DFT results

Compound	Case	Theory	Remark	Result
CoCp(CO)2 adsorbed on bare α-Al2O3(0001)	coverage 0.73 per nm², intact	RPBE-D3//r²SCAN+rVV10	not checked against measurements	adsorption energy (negative if bound) -1.31 eV
amorphous In-Ga-Zn oxide (In:Ga:Zn = 10:1:1)	O atom (bonded to 3 In and 1 Ga; 3.37 Å from the defect) at an O vacancy holding two H (charge +2; as one H on metal and a hydroxyl; the missing O was bonded to 4 In; nearest metals In at 2.1 Å, In at 2.2 Å, In at 2.3 Å, In at 2.3 Å and In at 3.4 Å)	HSE06 on r²SCAN geometries	such values missed their lab check; a learned potential made the glass	quadrupole coupling C_Q of ¹⁷O -2.45 MHz
2H-tungsten diselenide	Al interstitial, with the pure elements as reservoirs	rev-vdW-DF2 with HSE06 band edges	a lower state may be missing; not checked against measurements	formation energy with Fermi level in mid gap 2.07 eV; most stable charge with Fermi level in mid gap 1 e
dissociation of an isolated GaI2 molecule into GaI and I⁻ upon capture of a free electron	-	ωB97M-V//ωB97X-D3(BJ)	not checked against measurements	thermochemical threshold energy at 0 K -2.00 eV
Zn on Mo's site in free-standing monolayer 2H-MoTe2	-	dielectric-dependent range-separated hybrid r²SCAN	-	most stable charge with Fermi level in mid gap 0.00 e; highest stable charge 1 e; lowest stable charge -2 e
transition state of the gas-phase ligand exchange Pt(CH3)2(cod) + AlCl3 → Pt(CH3)(cod)Cl + Al(CH3)Cl2	singlet path; cod: 1,5-cyclooctadiene	ωB97X-D3(BJ)	-	Al-C distance (forming bond) 1.97 Å; Al-C Mayer bond order (forming bond) 0.93
polar orthorhombic (Pca21) ZrO2 with Mg on 3.12% of the cation sites and compensating vacancies on 1.56% of the O sites	clamped to the polar phase's (001) plane at -1% biaxial strain, in its own lowest orientation, one quasi-random Zr31MgO63 cell	HSE06 on r²SCAN+rVV10 geometries	not checked against measurements	highest filled level relative to the polar Pca21 film's (aligned at the anions) 0.00 eV; lowest empty level relative to the polar Pca21 film's (aligned at the anions) 0.00 eV
zinc oxide	P replacing Zn, charge +3, atom: Zn with 4 O at 1.92 to 2.26 Å, 3.3 Å from the defect	r²SCAN ΔSCF	such values missed their lab check, which had only other elements	core-level Zn 2p binding-energy shift (relative to the perfect crystal) 1.61 eV; initial-state part of the Zn 2p shift (relative to the perfect crystal) 1.61 eV; final-state (screening) part of the Zn 2p shift (relative to the perfect crystal) 0.00 eV